First-principles data

Compound & Space group & Functional & Remark & Result \\
\hline
KCaErCl6 & P-31c & r2SCAN+rVV10 shifted to the HSE06 gap & 4f levels left out & onset of direct absorption at 1 per μm 7.02 eV; calculated onset above band gap 0.09 eV; onset of direct absorption at 10 per μm 7.15 eV; direct absorption at 589 nm 0.00 per μm; efficiency of an ideal solar cell 0.5 μm thick by direct absorption 0.0 % \\
GeSe3Sn2 & Immm & r2SCAN+rVV10 & - & formation energy -0.3 eV per atom \\
Bi6O12Pu & P-1 & r2SCAN+U & - & electrons per atom (filled shells, Pu 5f) 4.7; band centre from the valence band top (filled shells, Pu 5f) -1.91 eV; electrons per atom (filled shells, O 2p) 4.9; band centre from the valence band top (filled shells, O 2p) -2.56 eV \\
Al2B2CrMo & Amm2 & r2SCAN & - & plasma frequency 2.22 eV; rms Fermi velocity 2.86 ×10⁵ m/s; resistivity times mean free path 31.9 ×10⁻¹⁶ Ω m²; lowest plasma frequency 1.18 eV; highest plasma frequency 2.87 eV; resistivity times mean free path along best axis 19.5 ×10⁻¹⁶ Ω m² \\
La2Pd2Pt6P & Amm2 & r2SCAN & - & electrons per atom (filled shells, Pt 5d) 8.9; band centre from the Fermi level (filled shells, Pt 5d) -3.36 eV; electrons per atom (filled shells, P 3p) 3.5; band centre from the Fermi level (filled shells, P 3p) -5.36 eV \\
Ag2Br6Hg7P8 & C2/m & r2SCAN & - & hole mass (along c) 0.44 m_e; hole mass (normal to the bc plane) 1.4 m_e; hole mass (along b) 1.6 m_e \\
TmPdIn & P-62m & r2SCAN & - & mean Bader charge (Tm) 1.60 e; mean Bader charge (Pd) -1.40 e; mean Bader charge (In) -0.20 e \\
Au5Zn6 & Immm & r2SCAN & - & electrons per atom (filled shells, Au 5d) 9.8; band centre from the Fermi level (filled shells, Au 5d) -5.14 eV; electrons per atom (filled shells, Zn 3d) 10; band centre from the Fermi level (filled shells, Zn 3d) -7.75 eV \\
Cs2FeSe2 & Ibam & r2SCAN+rVV10 & - & electron mass (along c) 1.0 m_e; electron mass (along b) 4.6 m_e; electron mass (along a) 6.9 m_e \\
LaO8P2V & C2/m & r2SCAN+U & - & volume 13 Å³ per atom \\
Cl2F2Tc & Immm & r2SCAN+rVV10 & - & net magnetic moment 0.0 μB per atom \\
CuLaPtY & Amm2 & r2SCAN & - & resistivity times mean free path along worst axis 18.9 ×10⁻¹⁶ Ω m² \\